Calculated properties

formula; system; theory; remark; activation barrier (from the adsorbed state) [eV]
diamond(111):H, one H on each outermost C; etch step (*C)3CH + I(g) → (*C)3C• + HI(g) (I• taking H), 0.88 nm² cell; RPBE//r2SCAN+rVV10; "r2SCAN+rVV10 missed its lab check on barriers; no saddle was found; semilocal DFT tends to lower or remove radicals' barriers; the gas has taken charge in one state, which semilocal DFT tends to put too low"; 1.42